First-principles data

DFT-r2SCAN predicts that CuNiF8 (C2/c) has a maximum local magnetic moment of 1.17 μ_B and an E(lowest non-FM order) − E(FM) of -14 meV per magnetic atom.
DFT-r2SCAN gives FeGa2Sn (P4/nmm) a formation energy of 0.00 eV/atom.
DFT-r2SCAN gives the (001) surface plane of Li15Mn4O(PO4)3P4 (P2) a valence band maximum below the vacuum level of 4.04 eV.
DFT-r2SCAN gives Al2Si (P2_1/m) a density of 2.58 g cm⁻³, an energy above the convex hull of competing phases of 44 meV per atom, an E_coh of 3.91 eV/atom and a D(E_F) of 0.26 per eV per atom.